- amorphous InGaZnO4 of low density (5.24 g/cm³), Ga atom (neighbours O at 1.84, 1.88 and 1.91 Å; nearest metal Zn at 2.68 Å; 1.57 Å from the defect) with the most spin in its sphere at an O vacancy (charge +1; the missing O was bonded to 1 In, 1 Ga and 1 Zn; nearest metals Ga at 1.6 Å, Zn at 2.4 Å, In at 3.3 Å, Zn at 3.3 Å and Zn at 3.4 Å): HSE06 on r2SCAN geometries (remark: not checked against measurements; a learned potential made the glass; this method's Ga and In couplings were 30 to 70% too small in two measured radicals; the isotropic part lacks core polarization; this form is never the stable one in HSE06) isotropic hyperfine coupling a_iso of gallium-69 2630 MHz, ⁶⁹Ga principal HFCC (smallest in magnitude) 2551 MHz, intermediate-magnitude principal value of the ⁶⁹Ga hyperfine tensor 2557 MHz, principal ⁶⁹Ga hyperfine coupling constant of largest magnitude 2782 MHz
- amorphous Ga2O3, Ga atom (neighbours O at 1.83, 1.83, 1.91, 2.06 and 2.12 Å; nearest metal Ga at 3.11 Å; 5.07 Å from the defect) at an O vacancy holding one H (charge 0; as H on metal; the missing O was bonded to 3 Ga; nearest metals Ga at 1.6 Å, Ga at 2.0 Å, Ga at 2.1 Å, Ga at 3.3 Å and Ga at 3.4 Å): LAK on r2SCAN geometries (remark: not checked against measurements; a learned potential made the glass; the isotropic part lacks core polarization; this form is never the stable one in HSE06) isotropic hyperfine coupling a_iso of gallium-69 75.2 MHz, ⁶⁹Ga principal HFCC (smallest in magnitude) 72.6 MHz, intermediate-magnitude principal value of the ⁶⁹Ga hyperfine tensor 72.8 MHz, principal ⁶⁹Ga hyperfine coupling constant of largest magnitude 80.1 MHz
- amorphous Ga-Zn oxide (Ga:Zn = 5:1), Ga atom (neighbours O at 1.78, 1.85, 1.86 and 1.88 Å; nearest metal Ga at 3.05 Å; 2.3 Å from the defect) at an O vacancy holding two H (charge +1; as unbonded H and H on metal; the missing O was bonded to 3 Ga; nearest metals Ga at 1.7 Å, Ga at 2.1 Å, Ga at 2.5 Å, Ga at 3.0 Å and Ga at 3.4 Å): HSE06 on r2SCAN geometries (remark: a learned potential made the glass; this method's Ga and In couplings were 30 to 70% too small in two measured radicals; the isotropic part lacks core polarization; this form is never the stable one in HSE06) isotropic hyperfine coupling a_iso of gallium-69 -105 MHz, ⁶⁹Ga principal HFCC (smallest in magnitude) -100 MHz, intermediate-magnitude principal value of the ⁶⁹Ga hyperfine tensor -107 MHz, principal ⁶⁹Ga hyperfine coupling constant of largest magnitude -109 MHz
- amorphous Ga-Zn oxide (Ga:Zn = 2:1), Ga atom (neighbours O at 1.83, 1.86 and 1.87 Å; nearest metal Zn at 2.77 Å; 1.63 Å from the defect) with the most spin in its sphere at an O vacancy (charge +1; the missing O was bonded to 3 Ga; nearest metals Ga at 1.6 Å, Ga at 1.9 Å, Ga at 2.2 Å, Zn at 3.4 Å and Ga at 3.5 Å): HSE06 on r2SCAN geometries (remark: not checked against measurements; a learned potential made the glass; this method's Ga and In couplings were 30 to 70% too small in two measured radicals; the isotropic part lacks core polarization; this form is never the stable one in HSE06) isotropic hyperfine coupling a_iso of gallium-69 1304 MHz, ⁶⁹Ga principal HFCC (smallest in magnitude) 1240 MHz, intermediate-magnitude principal value of the ⁶⁹Ga hyperfine tensor 1243 MHz, principal ⁶⁹Ga hyperfine coupling constant of largest magnitude 1428 MHz